Simulation summary

| compound | space group | case | functional | result |
|---|---|---|---|---|
| PtNi₂Te₃S₃ | No. 146 | - | r2SCAN+rVV10 | calculated E_g 0.00 eV |
| Rh₃Ga | No. 59 | (100) slab, film 8.7 angstroms in thickness | r2SCAN+SOC | work function 4.82 eV |
| BaHBr₂ | No. 10 | strontium replacing barium (Sr_Ba) (10-fold site), site fraction 1/8 | B3PW91 | calculated widest band gap in the vicinity of the Fermi level 6.165 eV; calculated HOMO-LUMO gap 6.165 eV |
| SrMgZn | No. 187 | - | MACE-MPA-0 (machine-learned potential) | bulk modulus K 25 GPa |